Simulation summary

1. hydroxylated monoclinic ZrO2(001), with 7.5 bridging OH per nm², Ta atom (in C8H24N4Ta; bonded to 4 N, and to 2 O of the surface) of the adsorbed product of the step O-H* + Ta(NMe2)5 → O-Ta(NMe2)4* + HNMe2, coverage 0.93 per nm²: r2SCAN on r2SCAN+rVV10 geometries (remark: the product may have lower forms) ground-state Bader charge of Ta 2.69 e, final-state Bader charge of Ta, including the core-hole charge 2.41 e, extra electrons in the adsorbate's Bader volumes with the core hole relative to the ground state (overestimate of charge transfer) 0.36
2. TaN(001)/a-HfO2/TaN(001) MIM structure with 4.8 added oxygen atoms per nm², Ta atom (bonded to 5 N at 1.90 to 2.42 Å; 1.9 Å from the defect's centre; in the electrode's outer plane) at an O vacancy (2.0 Å into the amorphous HfO2 from the electrode's outer plane) in a stack: r2SCAN (remark: one small model of the interface; the stack has a lower, rebuilt form; includes a wider rearrangement of the stack; atoms move off their sites) ground-state Bader charge of Ta 1.94 e
3. adsorbate-free cubic-phase TaN(100) with structural distortion, surface Ta atom (bonded to 5 N, and to Si of the adsorbate; 0.5 Å below the adsorbate-free surface's top heavy atom) beside reacted SiI4 (split into I2Si (on Ta) and 2 × I (on Ta)), 0.65 nm⁻² coverage: r2SCAN on r2SCAN+rVV10 geometries (remark: the thin slab distorts; the surface is metastable, as it has a lower form; other products may be lower) ground-state Bader charge of Ta 1.75 e, final-state Bader charge of Ta, including the core-hole charge 1.20 e
4. Nb2N (P-31m, No. 162), additional atom of tantalum, on a Nb site, having kicked out the Nb atom: r2SCAN Ta Bader charge 0.97 e, μ(Ta) 0 μB, V_rel 19.6 Å3, closest Ta-N contact 2.13 Å